First-principles data

Crystal, Space group, Method, Remark, Enthalpy of formation [eV per atom]
Pr2MnTiO6 (praseodymium manganese titanium oxide), Fm-3m, PBEsol, not the ground state, -2.91
MgSrLi8B4O12, P2/m, SCAN, doubtful: it includes the strain energy of another functional's geometry, -2.63
Pb2Hg3S5 (lead mercury sulfide), I-4m2, PET-MAD-S 1.6 (machine-learned potential), -, -0.30
ScZnGaO4 (scandium zinc gallium oxide), R3m, PBE, -, -2.38
Ge3Si7, Cm, SevenNet-l3i5 (machine-learned potential), -, 0.00
ScIn2GaO6 (scandium indium gallium oxide), R3, vdW-DF-cx, doubtful: it includes the strain energy of another functional's geometry, -2.36
MoWS4 (molybdenum tungsten sulfide), P-6m2, rev-vdW-DF2, -, -1.00
Sn2CuSbCl8, P4mm, PBE, doubtful: it includes the strain energy of another functional's geometry, -0.65